an O-vacancy–F complex near the SiO₂/Si₀.₇₅Ge₀.₂₅(001) interface (Si₀.₇₅Ge₀.₂₅ strained to Si) (distance from interface 1 into the Si₀.₇₅Ge₀.₂₅: 0.3 Å) was studied in r2SCAN (remark: one site in one model; shallow levels aren't counted), where its stable charge with the Fermi level at the VBM of Si0.75Ge0.25 equals 1 e and its stable charge with the Fermi level at the CBM of Si0.75Ge0.25 equals -1 e.